Simulation summary

| Crystal | Symmetry | Case | Method | Result |
|---|---|---|---|---|
| Ac₂SeSBr₂ | P4̄m2 | +1.5% biaxial strain in the (001) plane, other dimensions held | r2SCAN+D3(BJ) | static dielectric constant κ 12.8 |
| NaBaNb₂O₆ | P4/mmm | - | DFT (r2SCAN) | average volume per atom 13.1 Å^3/atom |